{"compound": "wurtzite cadmium(II) selenide", "space_group": "P63mc", "system": "under uniaxial strain of -1.5% in the [11-20] direction", "method": "DFT (PBEsol)", "strain energy Es [meV per atom]": 0.856, "uniaxial tensile stress (negative in compression) [GPa]": -0.650}
{"compound": "Pb5SnS5Te", "space_group": "P3m1", "method": "hybrid DFT (HSE06)", "remark": "doubtful", "calculated energy band gap [eV]": 0.62}
{"compound": "rhombohedral LaTlS2", "space_group": "R-3m", "method": "DFT (r2SCAN)", "ΔHf [eV per atom]": -1.76}
{"compound": "orthorhombic gallium orthovanadate (GaVO4)", "space_group": "Cmcm", "method": "DFT (PBEsol)", "orientationally averaged electronic relative permittivity εr,∞": 4.454, "directionally averaged long-wavelength refractive index": 2.110}